Simulation summary

| Compound | System | Theory | Remark | ΔE, separated reactants → separated products [eV] |
|---|---|---|---|---|
| bare amorphous HfO2 | reaction [C6H5N]H* + HfCl4 → [C6H5N]HfCl3* + HCl at a full inhibitor layer of aniline (bound by aniline → C6H6N* + H*; 1.7 per nm²), less one molecule per cell,, 1.19 nm² cell | optB88-vdW//r²SCAN+rVV10 | not checked against measurements; one patch of a glass that a learned potential made; the reference layer relaxed to a lower form | -1.11 |